Calculated properties

revTPSS predicts that a neutral Ta-on-Mo antisite defect (Ta_{Mo}) in rhombohedral MoWTaN3 (space group #146) (24-atom supercell) has a DOS within ~0.4 eV of EF of 0.434 states/eV per atom. vdW-DF-cx predicts that a neutral S vacancy in SnPtSSe3 (space group P3m1) (24-atom cell) has a DOS within ~0.4 eV of EF of 0.196 states/eV per atom. DFT-PBE predicts that rhombohedral In2NS (space group #166) has a DOS within ~0.4 eV of EF of 0.249 states/eV per atom. DFT-PBE gives a neutral As vacancy defect (Vac_{As}) in orthorhombic GaTa2Sc2As (space group #22) (36-atom supercell) a DOS within ~0.4 eV of EF of 0.581 states/eV per atom. DFT-PBEsol gives a neutral interstitial N atom (N_{i}) in NiAs-type RhTe (32-atom supercell) a DOS within ~0.4 eV of EF of 0.612 states/eV per atom. DFT-PBEsol predicts that Co2NiCu (space group C2/m) has a DOS within ~0.4 eV of EF of 1.037 states/eV per atom, a DOS spin polarization near EF of -68.04 %, a max. atomic spin moment ms of 1.687 μ_B and an energy of mixing ΔE_mix (reference states: Ni3Cu and Co3Cu, both in space group R-3m) of 20.68 meV/atom. PBE+D3(BJ) predicts that Sn on the Bi site (Sn_{Bi}) in hexagonal Bi3La5 (space group #193) (Sn doping level: 16.7%) has a DOS within ~0.4 eV of EF of 0.963 states/eV per atom. DFT-PBEsol gives Sr substituting for Ca in CaSnPb2 (space group P4/mmm) (25% Sr) a DOS within ~0.4 eV of EF of 0.408 states/eV per atom. DFT-PBE gives Al substituting for Ge in Ta2W2GeSi7 (space group Cm) (1 in 4) a DOS within ~0.4 eV of EF of 0.241 states/eV per atom. DFT-PBEsol gives BaAu2 (space group P6/mmm) a DOS within ~0.4 eV of EF of 0.345 states/eV per atom. r2SCAN+SOC predicts that Zr on the La site (Zr_{La}) (8-fold site) in hexagonal La5Sb3 (space group #193) (sublattice concentration 1/20) has a DOS within ~0.4 eV of EF of 0.904 states/eV per atom. RPBE predicts that tetragonal Nb2PbBaO6 (space group #123) has a DOS within ~0.4 eV of EF of 0.286 states/eV per atom. DFT-PBEsol gives orthorhombic TiSi (space group #65) a DOS within ~0.4 eV of EF of 0.593 states/eV per atom. MS2 predicts that orthorhombic PdNiCo2Fe4 (space group #51) has a DOS within ~0.4 eV of EF of 0.760 states/eV per atom, a DOS spin polarization near EF of -61.35 % and a max. atomic spin moment ms of 2.804 μ_B. DFT-PBE gives Ta substituting for Zr (site 2 of 2) in Zr2Ti2Mg3Cd (space group I4mm) (25% Ta) a DOS within ~0.4 eV of EF of 0.715 states/eV per atom. LAK predicts that a neutral Si-on-Ge antisite defect (Si_{Ge}) (site 5 of 5) in trigonal ordered Sn0.125Ge0.625Si0.25 (space group #156) (32-atom supercell) has a DOS within ~0.4 eV of EF of 0.043 states/eV per atom.